We ran PBE on a (112̄0)-oriented surface of indium(III) nitride (7.1 Å slab) and found that its electron affinity χ is 4.6 eV. When InN (P63mc) is measured, the electron affinity is 5.8 eV (approximate value).
When a neutral Fe antisite on the Sb site (Fe_Sb) in iron triantimonide skutterudite (supercell of 32 atoms) is calculated with r2SCAN, the density of states within about 0.4 eV of the Fermi energy is 0.550 states/eV per atom, the spin polarization near EF is -54.06 %, the total magnetic moment per cell is 13.43 Bohr magnetons and the maximum atom-resolved spin moment is 3.177 Bohr magnetons.
We ran PBE on a neutral Pt vacancy in a sheet of PtS2 (under +2% of biaxial strain in its plane, 36-atom cell) and found that its IP is 5.5 eV.
We ran LDA on a (112̄0)-oriented surface of cadmium manganese telluride CdMnTe₂ (space group P3̄m1) (6.1 Å slab) and found that its density of states within about 0.2 eV of the Fermi energy is 0.549 states/eV per atom, its spin polarization near EF is -4.24 % and its maximum atom-resolved spin moment is 4.028 Bohr magnetons.
We ran PBE on a (100)-oriented surface of CoCuAl intermetallic (space group I4mm) (4.3 Å slab) and found that its calculated VBM–CBM gap is 0.0 eV.
When a neutral Hf vacancy (V_Hf) in δ-hafnium mononitride (supercell of 32 atoms) is calculated with PBE+rVV10L, the density of states within about 0.4 eV of the Fermi energy is 0.292 states/eV per atom.
We ran HSE06@PBE on a (001)-oriented surface of germanium (space group P4₃2₁2) (slab thickness 8.9 Å, H-passivated) and found that its IP is 5.4 eV.
We ran PBEsol on a (100)-oriented surface of ZrTiGe₂Si₂ (space group C2) (4.4 Å slab) and found that its vacuum work function is 4.2 eV.